First-principles data

HSE06+rVV10 on r2SCAN+rVV10 geometries run on single Re atom on free-standing graphene with a four-atom hole made by removing one C and the three atoms bonded to it, whose 6 rim atoms each carry one H (remark: the same calculation in r2SCAN+rVV10 missed its lab check) finished: ΔE_TS for passing through the sheet (ref. adatom on pristine sheet) = -1.01 eV